Computed values

* CoO$_3$Sb (space group Pbcm, no. 57): r2SCAN+U+rVV10 ρ 6.31 g/cm^3, energy relative to competing phases 28 meV atom⁻¹
* Co$_2$O$_8$Zn$_5$ (space group R3m, no. 160): r2SCAN+U (remark: the magnetic order is undecided) largest atomic magnetic moment 3.03 Bohr magnetons, volume magnetization μ$_{0M}$ 0.00 T
* BeO$_2$Sr (space group P3$_1$21, no. 152), (01$\bar{1}$2)-oriented surface: r2SCAN valence band maximum below the vacuum level 4.78 eV
* S$_2$Sc (space group C2/c, no. 15): r2SCAN+rVV10 ρ 2.80 g/cm^3, energy relative to competing phases 40 meV atom⁻¹, atomisation energy per atom 5.26 eV per atom
* Ag$_4$KRbTe$_3$ (space group C2/m, no. 12): r2SCAN+rVV10 ΔE$_f$ -0.54 eV per atom
* MnN$_4$PrZn$_3$ (space group P2/m, no. 10): r2SCAN (remark: 4f moments left out) net magnetic moment μ 0.00 μB/atom
* Y8MnFe4Sc3O24 (space group Cc): HSE06 average altermagnetic spin splitting (HSE06) 0.127 eV
* Si(CN)F3 (space group R3m): r2SCAN+D4 net magnetic moment μ 0.00 μB/atom
* Ge$_3$MgMn$_4$ (space group P4mm, no. 99): r2SCAN ΔE$_f$ -0.17 eV per atom
* O$_5$V$_4$ (space group I4/m, no. 87): r2SCAN+U atomic volume 10.1 Å3/atom
* Co$_2$PPd$_4$ (space group P4/mmm, no. 123): r2SCAN largest atomic magnetic moment 2.33 Bohr magnetons, volume magnetization μ$_{0M}$ 0.00 T, abs((N_↑ − N_↓)/(N_↑ + N_↓)) at E$_F$ 0.00 %, energy of the lowest non-ferromagnetic order relative to the ferromagnetic state -91 meV per magnetic atom
* BLa$_7$ (space group Cmcm, no. 63): r2SCAN theoretical bandgap 0.00 eV
* Ti6MnGe (space group Pmma): r2SCAN atomic volume 16.4 Å3/atom
* As$_3$GeHf$_2$ (space group P$\bar{4}$m2, no. 115): r2SCAN+rVV10 ρ 9.84 g/cm^3, atomisation energy per atom 5.26 eV per atom, density of states at the Fermi level 0.308 per eV per atom
* BSc$_2$ (space group P4$_2$/mnm, no. 136): r2SCAN ΔE$_f$ -0.17 eV per atom
* β-N$_4$Si$_3$: AFQMC on cohesion (against r2SCAN) AFQMC correction to the cohesive energy 0.07 eV per atom